With r²SCAN+rVV10, we obtain for a substitutional Ir impurity at the Mo site (Ir_Mo) in 3R-moly disulfide (R3m) (remark: the spin is unsure) a number of unpaired electrons (q = +1) of 0.0, a number of unpaired electrons (q = 0) of 1 and an on-site magnetic moment of Ir in the 0 charge state, integrated over the PAW sphere of 0.17 μ_B.
With r²SCAN, we obtain for interstitial Ru (Ruᵢ) in Al₇BN₈ (Cm) (ordered phase of the alloy) (remark: the spin is unsure; a lower state may be missing) a number of unpaired electrons (q = +4) of 2, a number of unpaired electrons (q = +3) of 1, a number of unpaired electrons (q = +2) of 0.0, a number of unpaired electrons (q = 0) of 0.0, a number of unpaired electrons (q = -1) of 1 and a number of unpaired electrons (q = -2) of 0.0.
With r²SCAN, we obtain for a substitutional Ge impurity at the Zn site (Ge_Zn) in magnesium zinc selenide MgZn₇Se₈ (F4̄3m) (alloy with ordered site occupancy, 4b crystallographic site with 4 adjacent selenium atoms, 2.47 Å away on average) a number of unpaired electrons (q = +2) of 0.0, a number of unpaired electrons (q = +1) of 1, a number of unpaired electrons (q = 0) of 0.0 and an on-site magnetic moment of Ge in the +1 charge state, integrated over the PAW sphere of 0.16 μ_B.
Calculations on a substitutional Pd impurity at the Mo site (Pd_Mo) in 2H-molybdenum(IV) selenide with r²SCAN+rVV10 (remark: the spin is unsure) yield a number of unpaired electrons (q = -1) of 1 and an on-site magnetic moment of Pd in the -1 charge state, integrated over the PAW sphere of 0.05 μ_B.
Calculations on a substitutional Ta impurity at the Ge site (Ta_Ge) in Ge₄Se₃S (P1̄) (at the 2i position of the ordered alloy, a site surrounded by 1 S and 2 Se atoms at 2.53 Å on average) with r²SCAN+rVV10 (remark: the spin is unsure) yield a number of unpaired electrons (q = +3) of 0.0, a number of unpaired electrons (q = +2) of 1, a number of unpaired electrons (q = +1) of 2, a number of unpaired electrons (q = 0) of 3, a number of unpaired electrons (q = -1) of 2 and a number of unpaired electrons (q = -2) of 1.
With r²SCAN, we obtain for a substitutional Ag impurity at the Mg site (Ag_Mg) in magnesium aluminium oxide spinel (Fd3̄m) (remark: the spin is unsure) a number of unpaired electrons (q = +2) of 3, a number of unpaired electrons (q = 0) of 1, a number of unpaired electrons (q = -1) of 0.0, an on-site magnetic moment of Ag in the +2 charge state, integrated over the PAW sphere of 0.76 μ_B and an on-site magnetic moment of Ag in the 0 charge state, integrated over the PAW sphere of 0.45 μ_B.
Calculations on a substitutional Ir impurity at the Zn site (Ir_Zn) in zinc-blende ZnSe (F4̄3m) with r²SCAN (remark: the spin is unsure) yield a number of unpaired electrons (q = +2) of 1, a number of unpaired electrons (q = 0) of 3, a number of unpaired electrons (q = -1) of 2, an on-site magnetic moment of Ir in the +2 charge state, integrated over the PAW sphere of 0.55 μ_B, an on-site magnetic moment of Ir in the 0 charge state, integrated over the PAW sphere of 1.78 μ_B and an on-site magnetic moment of Ir in the -1 charge state, integrated over the PAW sphere of 1.26 μ_B.
Calculations on In on Zn's site in MgZnO2 (Pmc21) (an ordered alloy) with r²SCAN yield a number of unpaired electrons (q = +1) of 0.0 and a number of unpaired electrons (q = 0) of 1.
Calculations on Mo on Si's site in Si2CN4 (Aea2) with r²SCAN (remark: the spin is unsure) yield a number of unpaired electrons (q = +2) of 0.0, a number of unpaired electrons (q = +1) of 1, a number of unpaired electrons (q = 0) of 2, a number of unpaired electrons (q = -1) of 3, a number of unpaired electrons (q = -3) of 1 and an on-site magnetic moment of Mo in the +1 charge state, integrated over the PAW sphere of 0.81 μ_B.
Calculations on a substitutional Li impurity at the Ga site (Li_Ga) in gallium aluminum nitride GaAl₇N₈ (Cm) (ordered phase of the alloy) with r²SCAN yield a number of unpaired electrons (q = -1) of 1 and a number of unpaired electrons (q = -2) of 0.0.
Calculations on Be on Ti's site in tetragonal BaTiO3 (P4mm) with r²SCAN (remark: the perfect host is probably unstable at 0 K) yield a number of unpaired electrons (q = +2) of 0.0, a number of unpaired electrons (q = +1) of 1, a number of unpaired electrons (q = 0) of 0.0 and a number of unpaired electrons (q = -2) of 0.0.
Calculations on a substitutional Pt impurity at the Mg site (Pt_Mg) in magnesium cadmium telluride Mg₃CdTe₄ (P4̄3m) (ordered phase of the alloy) with r²SCAN+rVV10 (remark: the spin is unsure) yield a number of unpaired electrons (q = -1) of 1, a number of unpaired electrons (q = -2) of 0.0 and an on-site magnetic moment of Pt in the -1 charge state, integrated over the PAW sphere of 0.48 μ_B.
Calculations on interstitial Cl (Clᵢ) in magnesium zinc selenide MgZnSe₂ (P4̄m2) (ordered phase of the alloy) with r²SCAN+rVV10 (remark: a lower state may be missing; the guest may have taken a host atom's site) yield a number of unpaired electrons (q = +1) of 0.0.